Calculated properties

At the HSE06+D3(BJ) level, Mo₄S₇Te (P3m1) shows a theoretical widest gap near the Fermi level of 0.467 eV and a theoretical gap between filled and empty levels of 0.467 eV.

At the r2SCAN+rVV10 level, a Sn substitutional on Bi (3-fold site) in CaBi₂TiO₆ (R3) (substituted fraction x = 1/6) shows a net spin moment of the cell of 1 μB and a largest spin moment on one atom of 0.382 μB.

According to r²SCAN, a Cu substitutional on Mg (14-fold site) in Mg₂Au₄AgZn (P4/mmm) (substituted fraction x = 1/8) has a density of states within about 0.4 eV of the Fermi level of 0.270 states/eV per atom.

At the MS0 level, a MgSi₂O₅(001) slab (Cmcm) (19.2 Å slab) shows an electron affinity of 3.37 eV.